When N_{O} in yavapaiite-type BaGeO8P2 (Wyckoff position 8j (0.02, 0.25, 0.32)) is calculated with r²SCAN with HSE06 band edges (remark: further charges may be stable), the zero-phonon line for electron capture in charge state 0 is 3.82 eV, the relaxation energy E_rel (electron capture, initial charge 0) is 1.39 eV, the mean phonon energy of the q → q − 1 electron-capture transition with q = 0 is 85 meV, the Huang–Rhys factor S (lower bound, electron capture, q = 0) is 16.3, the classical barrier for electron capture by multiphonon emission at a center of charge 0 is 1.07 eV and the E_em (radiative e⁻ capture, initial charge 0) is 2.43 eV. We ran r²SCAN with HSE06 band edges on Y_{Sr} in monazite-type strontium selenate and found that its zero-phonon energy for hole capture at a centre of charge -1 is 4.15 eV, its lattice relaxation energy for hole capture by the -1 charge state is 1.51 eV, its mean phonon energy of the q → q + 1 hole-capture transition with q = -1 is 49 meV, its lower-bound estimate of the Huang–Rhys parameter S for hole trapping in charge state -1 is 30.9, its classical hole capture barrier from the configuration coordinate diagram (initial charge -1) is 1.16 eV and its PL peak position for radiative hole capture by the -1 charge state is 2.64 eV. We ran DD-RSH-CAM on Gd_{Hf} in HfO2 (hafnium oxide) (space group Pca21) and found that its zero-phonon line for electron capture in charge state 0 is 5.71 eV, its relaxation energy E_rel (electron capture, initial charge 0) is 1.31 eV, its mean phonon energy of the q → q − 1 electron-capture transition with q = 0 is 49 meV, its Huang–Rhys factor S (lower bound, electron capture, q = 0) is 26.8, its classical barrier for electron capture by multiphonon emission at a center of charge 0 is 3.70 eV and its E_em (radiative e⁻ capture, initial charge 0) is 4.40 eV. When N on Se's site in Sr2GaAlSe5 (space group Cmc21) (site 4a at 0 0.31 0.29) is calculated with r²SCAN+rVV10 with HSE06 band edges, the zero-phonon line for electron capture in charge state 0 is 1.37 eV, the relaxation energy E_rel (electron capture, initial charge 0) is 0.69 eV, the mean phonon energy of the q → q − 1 electron-capture transition with q = 0 is 43 meV, the classical barrier for electron capture by multiphonon emission at a center of charge 0 is 0.17 eV, the E_em (radiative e⁻ capture, initial charge 0) is 0.68 eV and the PL band width W(300 K) for electron capture by the 0 state is 0.49 eV.